tetragonal CaLa₂As₂ (P4/mbm, No. 127), (100) surface, 8.0 Å thick film by GGA-PBEsol => surface energy per unit area 1.3 J/m^2
orthorhombic Te (P2₁2₁2₁, No. 19), (010) surface, 8.5 Å thick film by GGA-PBEsol => surface energy per unit area 0.2 J/m^2
orthorhombic ordered Hg₀.₅Zn₀.₅Se (Pna2₁, No. 33), (100) surface, 7.2 Å thick film by GGA-PBEsol => surface energy per unit area 0.2 J/m^2
hexagonal Hf₃IrAl₃Si₂ (P6̄2m, No. 189), (101̄0) surface, 11.3 Å thick film by r2SCAN+D3(BJ) => surface energy per unit area 1.9 J/m^2